Simulation summary

RuPS3 (space group C2/m) by r2SCAN+rVV10 -> ρ 4.16 g/cm^3, energy relative to the most stable decomposition products 205 meV atom⁻¹, cohesive energy of the solid 4.23 eV atom⁻¹
Fe2Rb2O3 (space group Cm) by r2SCAN+U -> ρ 3.67 g/cm^3, energy relative to the most stable decomposition products 64 meV atom⁻¹
MnSi2Bi (space group P1) by r2SCAN+rVV10 -> ρ 7.37 g/cm^3, energy relative to the most stable decomposition products 85 meV atom⁻¹, cohesive energy of the solid 4.03 eV atom⁻¹, DOS at the Fermi level 0.09 per eV per atom
OsNa2F7 (space group Pnma) by r2SCAN -> ρ 3.69 g/cm^3, energy relative to the most stable decomposition products 77 meV atom⁻¹, cohesive energy of the solid 4.04 eV atom⁻¹
RuCu3O5 (space group P2/m) by r2SCAN -> ρ 6.29 g/cm^3, energy relative to the most stable decomposition products 84 meV atom⁻¹, cohesive energy of the solid 4.40 eV atom⁻¹
SnFe6 (space group R-3m) by r2SCAN -> ρ 8.31 g/cm^3, energy relative to the most stable decomposition products 43 meV atom⁻¹, cohesive energy of the solid 4.42 eV atom⁻¹, DOS at the Fermi level 0.46 per eV per atom
MgTi2Au (space group P4/nmm) by r2SCAN -> ρ 7.31 g/cm^3, energy relative to the most stable decomposition products 107 meV atom⁻¹, cohesive energy of the solid 3.92 eV atom⁻¹, DOS at the Fermi level 0.68 per eV per atom
CoZn3Te5 (space group P2_1) by r2SCAN+rVV10 -> ρ 6.20 g/cm^3, energy relative to the most stable decomposition products 57 meV atom⁻¹, cohesive energy of the solid 2.87 eV atom⁻¹, DOS at the Fermi level 0.05 per eV per atom